Calculated properties

HSE06-D3(BJ)//r²SCAN+rVV10 predicts that the etch step *Hf + *OH + HCl(g) + H2O(g) → *Hf-Cl + H2O(g) + H2O(g) (HCl turning OH into H2O, with H2O as the proton's relay) on hydroxylated m-HfO2(001) (7.6 bridging OH nm⁻²) (1.06 nm² cell) (remark: not checked against measurements; a better way to the gas may need less) has a combined desorption energy of the two gas-phase products of 1.90 eV.